Simulation summary

When orthorhombic Ag₃Zn₆GaB₂O₁₂ [I222] is calculated with DFT (PBEsol), the energy of mixing from AgZn2BO4 and AgZn2GaO4 in the I-42m structure is 8.146 meV/atom.